Simulation summary

1. the gas-phase protolysis Ti(CH3O)2Br2 + CH3OH → Ti(CH3O)3Br + HBr: CCSD(T)//ωB97X-D3(BJ) (remark: the same calculation in ωB97M-V missed its lab check on transition metals' reaction enthalpies) Δ$_r$H(298 K) 15.8 kJ mol⁻¹
2. B(CH$_3$)$_2$(NH$_2$) + NH$_3$ → B(CH$_3$)(NH$_2$)$_2$ + CH$_4$ (gas-phase protonolysis): r2SCAN-D4//ωB97X-D3(BJ) Δ$_r$H(298 K) -91.1 kJ mol⁻¹
3. the gas-phase protolysis Mo(OH)F5 + H2O → Mo(OH)2F4 + HF: PW6B95-D3(BJ)//ωB97X-D3(BJ) (remark: the same calculation in ωB97M-V missed its lab check on transition metals' reaction enthalpies) Δ$_r$H(298 K) 7.1 kJ mol⁻¹
4. gas-phase reaction of RhCl(CO)$_2$ with GeH$_4$ giving the oxidative-addition product RhH(GeH$_3$)Cl(CO)$_2$: PW6B95-D3(BJ)//ωB97X-D3(BJ) (remark: the same calculation in ωB97M-V missed its lab check on transition metals' reaction enthalpies) Δ$_r$H(298 K) -69.2 kJ mol⁻¹
5. the gas-phase insertion RhCl(CO)2 + SiHCl → Rh(SiHCl2)(CO)2: PW6B95-D3(BJ)//ωB97X-D3(BJ) (remark: the same calculation in ωB97M-V missed its lab check on transition metals' reaction enthalpies; an atom bridges the metal and another atom in the product) Δ$_r$H(298 K) -273.7 kJ mol⁻¹
6. AlH$_2$F + SiH$_4$ → AlH$_3$ + SiH$_3$F (gas-phase ligand exchange): PBE0-D3(BJ)//ωB97X-D3(BJ) (remark: not checked against measurements) Δ$_r$H(298 K) 65.4 kJ mol⁻¹
7. Ta(CH$_3$)Cl$_2$I$_2$ + HI → TaCl$_2$I$_3$ + CH$_4$ (gas-phase protonolysis): CCSD(T)//ωB97X-D3(BJ) (remark: the same calculation in ωB97M-V missed its lab check on transition metals' reaction enthalpies) Δ$_r$H(298 K) -126.5 kJ mol⁻¹
8. gas-phase reaction of IrCl(CO)$_3$ with HI giving the oxidative-addition product IrHClI(CO)$_3$: PBE0-D3(BJ)//ωB97X-D3(BJ) (remark: the same calculation in ωB97M-V missed its lab check on transition metals' reaction enthalpies; the path may end in a higher isomer of the product) Δ$_r$H(298 K) -69.9 kJ mol⁻¹
9. the gas-phase ligand exchange NbHCl4 + BH3 → NbH2Cl3 + BH2Cl: r2SCAN-D4//ωB97X-D3(BJ) (remark: not checked against measurements) Δ$_r$H(298 K) 40.9 kJ mol⁻¹
10. gas-phase reaction MoH2Cp2 + Si(OCH3)(OSiH3)3 → MoH(OSi(OSiH3)3)Cp2 + CH4, second reactant: a molecular model of a methoxy group; surface modeled: silica: r2SCAN-D4//ωB97X-D3(BJ) (remark: not checked against measurements) Δ$_r$H(298 K) -128.5 kJ mol⁻¹
11. reaction MoO2F2 + (CH3)2NNH2 → MoO2(CH3N(CH3)NH)F + HF in the gas phase: ωB97M-V//ωB97X-D3(BJ) (remark: this method missed its lab check on transition metals' reaction enthalpies) Δ$_r$H(298 K) 5.5 kJ mol⁻¹, molar Gibbs energy change on reaction at 100 °C and a pressure of 1 bar 19.3 kJ mol⁻¹, molar Gibbs energy change on reaction at 200 °C and a pressure of 1 bar 22.8 kJ mol⁻¹, molar Gibbs energy change on reaction at 300 °C and a pressure of 1 bar 26.1 kJ mol⁻¹, molar Gibbs energy change on reaction at 400 °C and a pressure of 1 bar 29.2 kJ mol⁻¹
12. AlH(CH$_3$)$_2$ + PH$_3$ → AlH(CH$_3$)(PH$_2$) + CH$_4$ (gas-phase protonolysis): PBE0-D3(BJ)//ωB97X-D3(BJ) Δ$_r$H(298 K) -55.4 kJ mol⁻¹
13. gas-phase abstraction reaction of GeCl$_2$ with SiCl$_3$ to give GeCl and SiCl$_4$: CCSD(T)//ωB97X-D3(BJ) Δ$_r$H(298 K) -56.1 kJ mol⁻¹
14. WCl$_5$ + H$_2$O$_2$ → W(OOH)Cl$_4$ + HCl (gas-phase protonolysis): PBE0-D3(BJ)//ωB97X-D3(BJ) (remark: the same calculation in ωB97M-V missed its lab check on transition metals' reaction enthalpies; strong spin-orbit coupling is left out) Δ$_r$H(298 K) -18.4 kJ mol⁻¹
15. gas-phase ligand exchange Rh(C2H4)2(acac) + Si2H6 → RhH(C2H4)2 + CH3C(O)CHC(CH3)OSiH2SiH3, acac: acetylacetonate: r2SCAN-D4//ωB97X-D3(BJ) (remark: not checked against measurements) Δ$_r$H(298 K) 111.1 kJ mol⁻¹
16. gas-phase silylation MoHCp(CO)3 + SiH4 → MoH(SiH3)(CO)3 + CpH: PBE0-D3(BJ)//ωB97X-D3(BJ) (remark: not checked against measurements; a species has a lower, rearranged form; an atom bridges the metal and another atom in the product) Δ$_r$H(298 K) 240.6 kJ mol⁻¹
17. the gas-phase silylation Mo(CH2CHCH2)Cp(CO)2 + Si2Cl6 → Mo(SiCl3)Cp(CO)2 + SiCl3CH2CHCH2: ωB97M-V//ωB97X-D3(BJ) (remark: not checked against measurements; an atom bridges the metal and another atom in the product) Δ$_r$H(298 K) -2.4 kJ mol⁻¹, molar Gibbs energy change on reaction at 100 °C and a pressure of 1 bar -15.0 kJ mol⁻¹, molar Gibbs energy change on reaction at 200 °C and a pressure of 1 bar -18.3 kJ mol⁻¹, molar Gibbs energy change on reaction at 300 °C and a pressure of 1 bar -21.6 kJ mol⁻¹, molar Gibbs energy change on reaction at 400 °C and a pressure of 1 bar -24.8 kJ mol⁻¹
18. gas-phase ligand exchange Ru(Me-amd)2(CO)2 + AlCl3 → Ru(Me-amd)Cl(CO)2 + Al(Me-amd)Cl2, Me-amd: N,N'-dimethylacetamidinate: r2SCAN-D4//ωB97X-D3(BJ) (ωB97X-V for some structures) (remark: not checked against measurements) Δ$_r$H(298 K) -43.7 kJ mol⁻¹
19. the gas-phase ligand exchange MoBr4 + AlI3 → MoBr3I + AlBrI2: ωB97M-V//ωB97X-D3(BJ) (remark: not checked against measurements) Δ$_r$H(298 K) -8.8 kJ mol⁻¹, molar Gibbs energy change on reaction at 100 °C and a pressure of 1 bar -16.1 kJ mol⁻¹, molar Gibbs energy change on reaction at 200 °C and a pressure of 1 bar -18.1 kJ mol⁻¹, molar Gibbs energy change on reaction at 300 °C and a pressure of 1 bar -20.1 kJ mol⁻¹, molar Gibbs energy change on reaction at 400 °C and a pressure of 1 bar -22.1 kJ mol⁻¹
20. gas-phase protolysis Cu(iPr-amd) + H2O2 → Cu(OOH) + HiPr-amd, HiPr-amd: N,N'-diisopropylacetamidine, iPr-amd: N,N'-diisopropylacetamidinate: PBE0-D3(BJ)//ωB97X-D3(BJ) (remark: the same calculation in ωB97M-V missed its lab check on transition metals' reaction enthalpies) Δ$_r$H(298 K) 46.3 kJ mol⁻¹
21. the gas-phase oxidative addition Rh(EtCp) + CH3OH → RhH(CH3O)(EtCp): r2SCAN-D4//ωB97X-D3(BJ) (remark: the same calculation in ωB97M-V missed its lab check on transition metals' reaction enthalpies) Δ$_r$H(298 K) -169.7 kJ mol⁻¹
22. the gas-phase oxidative addition Ir(hfac)(CO) + CH3CH2I → Ir(C2H5)(hfac)I(CO), hfac: hexafluoroacetylacetonate: PBE0-D3(BJ)//ωB97X-D3(BJ) (remark: the same calculation in ωB97M-V missed its lab check on transition metals' reaction enthalpies) Δ$_r$H(298 K) -239.5 kJ mol⁻¹
23. the gas-phase ligand exchange Ti(CH3)Cl3 + Al(N(CH3)2)3 → Ti(N(CH3)2)Cl3 + Al(N(CH3)2)2(CH3): r2SCAN-D4//ωB97X-D3(BJ) (remark: not checked against measurements) Δ$_r$H(298 K) -51.9 kJ mol⁻¹
24. RuHF$_4$ + BH$_3$ → RuH$_2$F$_3$ + BH$_2$F (gas-phase ligand exchange): PW6B95-D3(BJ)//ωB97X-D3(BJ) (remark: not checked against measurements; a species has a lower, rearranged form; a species is a high-lying doublet, not what would really form) Δ$_r$H(298 K) -61.4 kJ mol⁻¹